First-principles data

When rhombohedral La3 S8 Tl3 Zr1 in No. 166 is calculated with r²SCAN+rVV10, the thallium electric field gradient (V_zz) is -7.36 ×10²¹ V/m², the asymmetry parameter η of the Tl EFG tensor is 0.23, the lanthanum electric field gradient (V_zz) is 8.40 ×10²¹ V/m², the asymmetry parameter η of the La EFG tensor is 0.14, the magnitude of C_Q(La) is 41.8 MHz and the highest La NQR frequency is 8.95 MHz.
When rhombohedral Co9 Hf1 Sc2 in No. 166 is calculated with r²SCAN, the scandium electric field gradient (V_zz) is 0.38 ×10²¹ V/m², the asymmetry parameter η of the Sc EFG tensor is 0.00, the magnitude of C_Q(Sc) is 2.03 MHz, the highest Sc NQR frequency is 0.435 MHz, the hafnium electric field gradient (V_zz) is 21.5 ×10²¹ V/m² and the asymmetry parameter η of the Hf EFG tensor is 0.00.
When tetragonal As1 Cd4 I1 Te2 in No. 121 is calculated with r²SCAN+rVV10, the cadmium electric field gradient (V_zz) is 14.5 ×10²¹ V/m², the asymmetry parameter η of the Cd EFG tensor is 0.80, the arsenic electric field gradient (V_zz) is 0.89 ×10²¹ V/m², the asymmetry parameter η of the As EFG tensor is 0.00, the magnitude of C_Q(As) is 6.72 MHz and the highest As NQR frequency is 3.36 MHz.
We ran r²SCAN on tetragonal As4 Mn5 in No. 87 and found that its arsenic electric field gradient (V_zz) is -4.10 ×10²¹ V/m², its asymmetry parameter η of the As EFG tensor is 0.52, its magnitude of C_Q(As) is 30.8 MHz and its highest As NQR frequency is 16.1 MHz.
When SrLa2Zn2Ga2 in R-3m is calculated with r²SCAN, the gallium electric field gradient (V_zz) is -0.39 ×10²¹ V/m², the asymmetry parameter η of the Ga EFG tensor is 0.00, the magnitude of C_Q(Ga) is 1.61 MHz and the highest Ga NQR frequency is 0.804 MHz.
We ran r²SCAN on monoclinic Hf2 Ni4 P4 Zr1 in No. 6 and found that its zirconium electric field gradient (V_zz) is 6.18 ×10²¹ V/m², its asymmetry parameter η of the Zr EFG tensor is 0.83, its magnitude of C_Q(Zr) is 26.3 MHz and its highest Zr NQR frequency is 7.15 MHz.
When Rb2Np2SnSe6 in C2/m is calculated with r²SCAN+rVV10, the rubidium electric field gradient (V_zz) is -3.89 ×10²¹ V/m², the asymmetry parameter η of the Rb EFG tensor is 0.41, the magnitude of C_Q(Rb) is 12.6 MHz, the highest Rb NQR frequency is 6.45 MHz, the tin electric field gradient (V_zz) is -1.75 ×10²¹ V/m² and the asymmetry parameter η of the Sn EFG tensor is 0.37.
When monoclinic Ga1 Sc2 Zn2 in No. 12 is calculated with r²SCAN, the gallium electric field gradient (V_zz) is 5.89 ×10²¹ V/m², the asymmetry parameter η of the Ga EFG tensor is 0.06, the magnitude of C_Q(Ga) is 24.3 MHz and the highest Ga NQR frequency is 12.2 MHz.